Simulation summary

With DFT (r2SCAN), we obtain for an In atom (bonded to 5 O; 3.37 Å from the defect) at interstitial H (charge -1; as H on metal; nearest metals In at 1.8 Å, In at 2.0 Å, In at 2.9 Å, In at 3.0 Å and Ga at 3.0 Å) in amorphous phase of In-Ga-Zn-O with 4:1:1 cation stoichiometry (remark: such values missed their lab check, which had only other elements; a learned potential made the glass; usually not the lowest form at this charge) a ¹¹⁵In quadrupolar coupling constant C_Q of -126 MHz and an EFG asymmetry parameter η of 0.63.

Calculations on an In atom (bonded to 5 O; to 6 O without the defect; 2.32 Å from the defect) at an O vacancy holding two H (charge +2; as one H on metal and a hydroxyl; the missing O was bonded to 3 In; nearest metals In at 1.9 Å, In at 2.1 Å, In at 2.3 Å, In at 3.1 Å and Ga at 3.3 Å) in amorphous In-Ga-Zn oxide (In:Ga:Zn = 2:1:1) with HSE06 on r2SCAN geometries (remark: such values missed their lab check, which had only other elements; a learned potential made the glass) yield a ¹¹⁵In quadrupolar coupling constant C_Q of 223 MHz.

With DFT (r2SCAN), we obtain for an In atom (with a share of the trapped electrons; neighbours O at 2.14, 2.30 and 2.44 Å; nearest metal Zn at 3.24 Å; 3.88 Å from the defect) at interstitial H (charge -1; as a hydroxyl; nearest metals Ga at 2.3 Å, Zn at 2.5 Å, Ga at 2.7 Å, Ga at 2.8 Å and Zn at 3.0 Å) in low-density amorphous structure of InGaZnO4 at 4.75 grams per cubic centimetre (remark: such values missed their lab check, which had only other elements; a learned potential made the glass; it may ionize in a larger cell; metals trap two of the electrons, and in HSE06 such forms are almost never as stable as charge +1; includes a lasting rearrangement of the glass) a ¹¹⁵In quadrupolar coupling constant C_Q of -281 MHz and an EFG asymmetry parameter η of 0.74.

With DFT (r2SCAN), we obtain for an In atom (bonded to 6 O at 2.10 to 2.31 Å) in amorphous In-Ga-Zn oxide (In:Ga:Zn = 5:1:3) (defect-free, quenched sample 2) (remark: such values missed their lab check, which had only other elements; a learned potential made the glass) a ¹¹⁵In quadrupolar coupling constant C_Q of -98 MHz and an EFG asymmetry parameter η of 0.36.

Calculations on an In atom (bonded to 6 O at 2.10 to 2.27 Å) in non-crystalline In-Ga oxide of metal composition In:Ga = 1:1 (no defects, quench #1) with DFT (r2SCAN) (remark: such values missed their lab check, which had only other elements; a learned potential made the glass) yield a ¹¹⁵In quadrupolar coupling constant C_Q of 183 MHz and an EFG asymmetry parameter η of 0.46.

Calculations on an In atom (bonded to 5 O; 3.87 Å from the defect) at an O vacancy holding one H (charge -1; as H on metal; the missing O was bonded to 3 In and 1 Ga; nearest metals Ga at 1.4 Å, In at 2.0 Å, In at 2.5 Å, In at 3.6 Å and Ga at 3.9 Å) in amorphous In-Ga-Zn oxide (In:Ga:Zn = 3:1:1) with DFT (r2SCAN) (remark: such values missed their lab check, which had only other elements; a learned potential made the glass; metals trap two of the electrons, and in HSE06 such forms are almost never as stable as charge +1) yield a ¹¹⁵In quadrupolar coupling constant C_Q of 329 MHz and an EFG asymmetry parameter η of 0.51.

With HSE06 on r2SCAN geometries, we obtain for an In atom (bonded to 5 O; 3.32 Å from the defect) at interstitial H (charge +1; as a hydroxyl; nearest metals In at 2.7 Å, In at 2.7 Å, In at 2.8 Å, In at 3.1 Å and In at 3.3 Å) in In2O3 with an amorphous structure (remark: such values missed their lab check, which had only other elements; a learned potential made the glass; includes a lasting rearrangement of the glass) a ¹¹⁵In quadrupolar coupling constant C_Q of 375 MHz.

Calculations on an In atom (bonded to 6 O at 2.14 to 2.40 Å) in non-crystalline In-Zn oxide of metal composition In:Zn = 1:3 (no defects, quench #2) with LAK on r2SCAN geometries (remark: such values missed their lab check, which had only other elements; a learned potential made the glass) yield a ¹¹⁵In quadrupolar coupling constant C_Q of 134 MHz.

With DFT (r2SCAN), we obtain for an In atom (bonded to 5 O at 2.05 to 2.17 Å) in non-crystalline In-Zn oxide of metal composition In:Zn = 1:2 (no defects, quench #1) (remark: such values missed their lab check, which had only other elements; a learned potential made the glass) a ¹¹⁵In quadrupolar coupling constant C_Q of 107 MHz and an EFG asymmetry parameter η of 0.88.

With HSE06 on r2SCAN geometries, we obtain for an In atom (bonded to 4 O; 3.16 Å from the defect) at interstitial H (charge -1; as H on metal; nearest metals Zn at 1.7 Å, Zn at 2.1 Å, Ga at 2.5 Å, In at 3.2 Å and Zn at 3.4 Å) in amorphous phase of In-Ga-Zn-O with 1:3:2 cation stoichiometry (remark: such values missed their lab check, which had only other elements; a learned potential made the glass; usually not the lowest form at this charge) a ¹¹⁵In quadrupolar coupling constant C_Q of -322 MHz.

With DFT (r2SCAN), we obtain for an In atom (bonded to 6 O; 3.61 Å from the defect) at interstitial H (charge +1; as a hydroxyl; nearest metals Zn at 2.4 Å, In at 2.5 Å, Zn at 2.5 Å, In at 2.6 Å and In at 2.6 Å) in amorphous phase of In-Ga-Zn-O with 4:2:3 cation stoichiometry (remark: such values missed their lab check, which had only other elements; a learned potential made the glass) a ¹¹⁵In quadrupolar coupling constant C_Q of 115 MHz and an EFG asymmetry parameter η of 0.49.

With HSE06 on r2SCAN geometries, we obtain for an In atom (bonded to 6 O and 1 H; to 6 O without the defect; 2.00 Å from the defect) at interstitial H (charge -1; as H on metal; nearest metals In at 1.8 Å, In at 2.0 Å, Ga at 2.8 Å, In at 3.0 Å and Ga at 3.1 Å) in non-crystalline In-Ga oxide of metal composition In:Ga = 3:1 (remark: such values missed their lab check, which had only other elements; a learned potential made the glass; usually not the lowest form at this charge) a ¹¹⁵In quadrupolar coupling constant C_Q of -262 MHz.

With HSE06 on r2SCAN geometries, we obtain for an In atom (with a share of the trapped electrons; neighbours O at 2.13, 2.15, 2.19 and 2.31 Å; nearest metal Zn at 2.72 Å; 4.12 Å from the defect) at interstitial H (charge -1; as a hydroxyl; nearest metals Zn at 2.5 Å, In at 2.6 Å, Zn at 2.6 Å, Zn at 2.9 Å and Zn at 3.0 Å) in amorphous phase of In-Ga-Zn-O with 1:1:2 cation stoichiometry (remark: such values missed their lab check, which had only other elements; a learned potential made the glass; it may ionize in a larger cell; metals trap two of the electrons, and in HSE06 such forms are almost never as stable as charge +1; includes a lasting rearrangement of the glass) a ¹¹⁵In quadrupolar coupling constant C_Q of -317 MHz and an EFG asymmetry parameter η of 0.33.

With LAK on r2SCAN geometries, we obtain for an In atom (bonded to 5 O at 2.11 to 2.21 Å) in amorphous phase of In-Ga-Zn-O with 3:1:2 cation stoichiometry (no defects, quench #5) (remark: such values missed their lab check, which had only other elements; a learned potential made the glass) a ¹¹⁵In quadrupolar coupling constant C_Q of 148 MHz.

Calculations on an In atom (bonded to 7 O at 2.12 to 2.45 Å) in amorphous In-Ga oxide (In:Ga = 2:1) (defect-free, quenched sample 1) with HSE06 on r2SCAN geometries (remark: such values missed their lab check, which had only other elements; a learned potential made the glass) yield a ¹¹⁵In quadrupolar coupling constant C_Q of 136 MHz.

Calculations on an In atom (bonded to 5 O; 3.82 Å from the defect) at interstitial H (charge -1; as a hydroxyl; nearest metals Zn at 2.4 Å, Ga at 2.5 Å, Ga at 2.6 Å, In at 2.8 Å and Ga at 2.8 Å) in amorphous phase of In-Ga-Zn-O with 2:1:2 cation stoichiometry with DFT (r2SCAN) (remark: such values missed their lab check, which had only other elements; a learned potential made the glass; the structure isn't a minimum in HSE06; it may ionize in a larger cell; metals trap two of the electrons, and in HSE06 such forms are almost never as stable as charge +1; includes a lasting rearrangement of the glass) yield a ¹¹⁵In quadrupolar coupling constant C_Q of 104 MHz and an EFG asymmetry parameter η of 0.85.

Calculations on an In atom (bonded to 6 O; 3.97 Å from the defect) at interstitial H (charge -1; as H on metal; nearest metals In at 1.8 Å, In at 2.1 Å, In at 2.9 Å, In at 2.9 Å and In at 3.2 Å) in amorphous phase of In-Ga-Zn-O with 10:1:1 cation stoichiometry with HSE06 on r2SCAN geometries (remark: such values missed their lab check, which had only other elements; a learned potential made the glass; usually not the lowest form at this charge) yield a ¹¹⁵In quadrupolar coupling constant C_Q of -221 MHz.

Calculations on an In atom (bonded to 6 O at 2.10 to 2.22 Å) in amorphous phase of In-Ga-Zn-O with 1:2:1 cation stoichiometry (no defects, quench #3) with r2SCAN with semicore states (remark: such values missed their lab check, which had only other elements; a learned potential made the glass) yield a ¹¹⁵In quadrupolar coupling constant C_Q of -165 MHz.

Calculations on an In atom (bonded to 6 O; 3.83 Å from the defect) at an O vacancy holding one H (charge +1; as H on metal; the missing O was bonded to 2 In and 1 Zn; nearest metals Zn at 1.9 Å, In at 1.9 Å, In at 2.1 Å, Zn at 3.4 Å and Zn at 3.5 Å) in non-crystalline In-Zn oxide of metal composition In:Zn = 1:1 with HSE06 on r2SCAN geometries (remark: such values missed their lab check, which had only other elements; a learned potential made the glass) yield a ¹¹⁵In quadrupolar coupling constant C_Q of -156 MHz.